transition-state theory on optB88-vdW//r2SCAN+rVV10 (no better than guessing on published processes) predicts that the initial uptake of tetrakis(dimethylamido)molybdenum after the inhibitor (dimethylamino)trimethylsilane (100 Pa; a layer with a one-molecule gap in each cell wherever it stays) on bare Mo(110) versus amorphous SiO2 with 4.1 OH per nm² (precursor at 10 Pa) (remark: r2SCAN+rVV10 missed its lab check on sticking probabilities; first steps on ideal surfaces, not a film's selectivity; one patch of a glass that a learned potential made; the slab has a lower form; this approach missed its lab check on selectivity; uptake on Mo(110) may be too high; uptake on SiO2 is rough) has a log10 of the uptake rate on Mo(110) over that on SiO2 (150 °C) of 10.3 and a log10 of the uptake rate on Mo(110) over that on SiO2 (250 °C) of 10.0.